Calculated properties

- R3c-LiNbO3, 180° wall on (10-10), X wall, -1% biaxial strain perpendicular to the polar axis: r2SCAN+rVV10 (remark: not checked against measurements) domain-to-domain polarization change, ΔP 169.8 μC/cm², expansion normal to the domain wall 0 pm, largest Bloch-like polar displacement in the wall 0.000 Å